| Formula | Case | Method | Remark | EB(In 3d) − ⟨EB(In 3d, defect-free film)⟩ [eV] |
|---|---|---|---|---|
| melt-quenched amorphous InGaZnO₄ (quench rate 270 K/ps) | In atom (neighbours O at 2.05, 2.09, 2.11, 2.13 and 2.16 Å; nearest metal Zn at 3.07 Å; 2.3 Å from the defect) at an O vacancy (charge +2; the missing O was bonded to 3 In and 1 Ga; nearest metals In at 2.2 Å, In at 2.3 Å, Ga at 2.3 Å, In at 2.7 Å and In at 3.4 Å) | r2SCAN ΔSCF | not checked against measurements; a learned potential made the glass; the structure isn't a minimum in HSE06; without the cell's charged background, about 0.2 eV higher per unit of positive charge | 0.19 |